{"compound": "amorphous InGaZnO4 cooled from the melt at 270 K/ps", "system": "O atom (neighbours In at 2.05 Å (which has 5 O), In at 2.08 Å (6 O), In at 2.12 Å (6 O); 3.73 Å from the defect) at an O vacancy (charge 0; the missing O was bonded to 2 In and 1 Ga; nearest metals Ga at 1.1 Å, In at 2.0 Å, In at 3.0 Å, Zn at 3.2 Å and In at 3.6 Å), broadening of 1 eV, energy axis shifted so the ZnO peak matches experiment", "method": "r2SCAN with a full core hole", "remark": "such values missed their lab check; a learned potential made the glass; includes a lasting rearrangement of the glass", "O K-edge NEXAFS peak position (5th of 5) [eV]": 545.5}